First-principles data

Crystal; Space group; System; Theory; Remark; Result; expt.
Si₆CGe₅; C2; -; SevenNet-0 (machine-learned potential); -; volume 19.5 Å3/atom; -
Ti₂Ga; Cmcm; -; HSEsol; -; density of electronic states g(E) within roughly 0.4 eV on either side of the Fermi level 0.591 states/eV per atom; -
WIrO₆; Fm-3m; Nb atom occupying a W lattice site, 1 in 4; HSE06; -; substitution energy -1.02 eV; -
NiCu₃; P4/mmm; -; r2SCAN+rVV10; -; calculated band-gap energy 0.00 eV; Cu0.75Ni0.25 (alloy, Fm-3m): band gap 0 eV (metallic, no gap)
Fe₃Se₄; R-3; -; LDA; -; "density of electronic states g(E) within roughly 0.4 eV on either side of the Fermi level 0.688 states/eV per atom; spin polarization near the Fermi level 7.86 %; maximum atom-resolved spin moment 1.596 μB"; Fe3Se4 (monoclinic, pseudo NiAs type, C2/m): ordered moment 2.27 μB (powder, for Fe, 4.2 K, Fe(2) site, 4(i), neutron diffraction)
TiCrIrZn (1 1 0) surface; F-43m; 10.7 Å film; LDA; doubtful: it includes the strain energy of another functional's geometry; surface energy per unit area 2.52 J m-2; -
AgAlSe₂O₈; C2/m; Ta atom occupying a Se lattice site, 1 in 8; r2SCAN+D3(BJ); -; "net μ_spin per cell 1 μB; maximum atom-resolved spin moment 0.372 μB"; -
stannite-type Cu₂HgSnTe₄; -; Ge atom occupying a Hg lattice site, 1 in 4; MACE-MPA-0 (machine-learned potential); -; substitution energy 0.74 eV; -
MnCu₂Al Heusler alloy; -; -; optB86b-vdW; -; net magnetic moment μ 0.86 μB/atom; saturation moment per atom 0.9 μB
ScIr₂In; P4/mmm; neutral In monovacancy, 32-atom cell; PBEsol; -; density of electronic states g(E) within roughly 0.4 eV on either side of the Fermi level 0.421 states/eV per atom; -
RhAl₈ (1 0 1) surface; I4/mmm; 10.7 Å film; HSEsol; -; WF 4.27 eV; -
LaGa₃Al (1 0 0) surface; I4mm; 4.5 Å film; r2SCAN; -; surface energy per unit area 0.84 J m-2; -
NaTlCdTe2; C2/m; Bi substituting for Cd, 1 in 6; MS2; doubtful: it includes the strain energy of another functional's geometry; substitution energy 1.50 eV; -
Ti₂NbMo₃; Amm2; -; r2SCAN; -; "unit-cell edge length a 3.207 Å; b-axis length 4.381 Å; c lattice constant 13.82 Å; mass per unit volume 8.149 g/cm^3; average nearest-neighbor distance ⟨dNN⟩ 2.715 Å; shortest interatomic distance d_min 2.707 Å"; -
MgAl2O4 spinel; Fd-3m; Ni substituting for Mg, 1 in 8; PBEsol+DMFT; -; "largest persistent d-electron local moment in the paramagnet 1.903 μB; maximum equal-time d-shell moment 1.930 μB"; -
SnSi₄C₂Ge₃ (1 0 0) surface; Imm2; 7.0 Å film; LDA; doubtful: it includes the strain energy of another functional's geometry; surface energy per unit area 1.04 J m-2; -
MoRu2; C2/m; -; PBEsol; -; volume 14.0 Å3/atom; -
HZn₂BO₄; P2₁; neutral Zn monovacancy (site 2 of 2), 32-atom cell, from the pure elements; r2SCAN; -; energy of formation 6.63 eV; -
SrInP; P4/nmm; (100) surface, 6.4 Å film; TM; doubtful: it includes the strain energy of another functional's geometry; surface energy per unit area 0.88 J m-2; -
Ti₂Ta₂C₃; P-1; Sc atom occupying a Ta lattice site, 1 in 8; r2SCAN+SOC; -; density of electronic states g(E) within roughly 0.4 eV on either side of the Fermi level 0.308 states/eV per atom; -
BaSrAu₄ (11-20) surface; P6/mmm; 4.8 Å film; HSE06; doubtful; WF 4.14 eV; -
Ta4WMo5; P4/mmm; (110) surface, 9.0 Å film; HSE06; doubtful: it includes the strain energy of another functional's geometry; surface energy per unit area 3.10 J m-2; -
In8P4As3Sb; P3m1; neutral P vacancy (site 3 of 4), 48-atom cell; r2SCAN+D4; doubtful: the moment doesn't fit the electron count, so bands are partly filled on this k-mesh; "net μ_spin per cell 0.501 μB; maximum atom-resolved spin moment 0.045 μB"; -
Sc₃Cu (0 1 0) surface; Immm; 9.5 Å film; PBEsol; -; WF 3.48 eV; -
Fe₈N; -; (101) thin film, about 8 Å thick; BLYP; -; calculated band-gap energy 0.00 eV; -
Sn3PtS6Te2; Cm; Al substituting for Sn (next to 4 S and 2 Te), 1 in 12; WC; doubtful: it includes the strain energy of another functional's geometry; substitution energy -1.17 eV; -
TiRu₅Al₄; P4/mmm; -; PBEsol; without LO-TO splitting; highest optical phonon frequency at Γ 352 1/cm; -
HfZrCr₄; F-43m; Mo atom occupying a Cr lattice site, 1 in 16; LDA; -; substitution energy -0.01 eV; -
Li₂H₈AsPC₂O₆; P2₁; -; r2SCAN+D3(BJ); -; CBM effective mass 0.61 m_e; -
Nb6VPd; I4/mmm; (100) surface, 4.6 Å film; r2SCAN; -; surface energy per unit area 2.22 J m-2; -
YScGa; Pnma; (001) surface, 8.2 Å film; r2SCAN-L; -; density of electronic states g(E) within roughly 0.2 eV on either side of the Fermi level 1.235 states/eV per atom; -
PH₄Br; P4/nmm; -; PBEsol0; -; "calculated widest band gap in the vicinity of the Fermi level 5.951 eV; calculated ε(lowest unoccupied) − ε(highest occupied) 5.951 eV"; -